First-principles data

r2SCAN+rVV10 gives Fm-3m TiC(100) on P-4m2 Ga2AsP(100) [zincblende (110)], fit 3 (remark: this method failed a lab check: work of separation) an interfacial work of separation of 1.21 J/m^2.

r2SCAN+rVV10 predicts that a film of IrO2(110) on CoAl(100) has an interfacial work of separation of 4.30 J/m^2, a minimum atom–atom distance between film and substrate of 1.72 Å and a work function of IrO2 minus that of CoAl of 2.01 eV.

r2SCAN+rVV10 gives a film of NbAu2(10-10) on Sr3SiO5(101) (remark: this method failed a lab check: work of separation) an interfacial work of separation of 2.16 J/m^2.

r2SCAN+rVV10 gives a film of Al(110) on LaCuOSe(102), lattice match 3 (remark: this method failed a lab check: work of separation) an interfacial work of separation of 1.20 J/m^2.

r2SCAN+rVV10 predicts that a film of La2Pd2O5(110) on WS2(0001) has an interfacial work of separation of 0.625 J/m^2, a minimum atom–atom distance between film and substrate of 2.77 Å and an interfacial dipole energy of -0.871 eV.

r2SCAN+rVV10 gives Im-3m Nb(100) on Fm-3m YPo(100) an interfacial work of separation of 2.07 J/m^2, a minimum atom–atom distance between film and substrate of 3.08 Å and a work function of Nb minus that of YPo of 0.736 eV.

r2SCAN+rVV10 gives bilayer CsHg5Cl11 a work of adhesion of 0.369 J/m^2, a ks of 17.2 GPa/nm and a gap between the layers' outermost nuclei of 0.791 Å.

r2SCAN+rVV10 gives a film of BaMg2P2(0001) on Ag3AsS4(010) an interfacial work of separation of 0.919 J/m^2, a minimum atom–atom distance between film and substrate of 2.16 Å and an interfacial dipole energy of -1.23 eV.